Simulation summary

1. Al2Bi2Se5 in P-3m1, on the lattice of In2Bi2Se5: LDA DOS within ~0.2 eV of EF 0.299 states/eV per atom
2. CuPtNi2Al2 in Amm2, +0.8% uniaxial strain along [001]: HSE06 DOS within ~0.2 eV of EF 0.296 states/eV per atom, E_strained − E_unstrained 0.343 meV/atom, σ (uniaxial, tension positive) 1.050 GPa
3. rhombohedral CuGeSe2 in R-3m, #166, at the lattice parameters of SnGeSe2: r2SCAN DOS within ~0.2 eV of EF 0.231 states/eV per atom
4. TiPdNi4 in F-43m, -2.4% uniaxial strain along [001]: WC DOS within ~0.2 eV of EF 1.067 states/eV per atom
5. monoclinic HgSnPb2Te4 in P2/m, #10: MS2 DOS within ~0.2 eV of EF 0.254 states/eV per atom
6. orthorhombic TiBrI2 in Ama2, #40, uniaxially strained by +2% along [010]: r²SCAN+D3(BJ) DOS within ~0.2 eV of EF 0.597 states/eV per atom, spin polarisation near the Fermi level 99.80 %, largest on-site spin moment 0.927 μ_B, E_strained − E_unstrained 0.819 meV/atom, σ (uniaxial, tension positive) 0.347 GPa
7. rhombohedral IrAgCuBr6 in R3, #146, +1.2% (0001) biaxial strain: optPBE-vdW DOS within ~0.2 eV of EF 0.906 states/eV per atom
8. monoclinic Cu5AgNi2 in C2/m, #12, uniaxially strained by +2% along [001]: r2SCAN DOS within ~0.2 eV of EF 0.470 states/eV per atom, spin polarisation near the Fermi level -25.89 %, largest on-site spin moment 0.439 μ_B, E_strained − E_unstrained 2.431 meV/atom, σ (uniaxial, tension positive) 3.212 GPa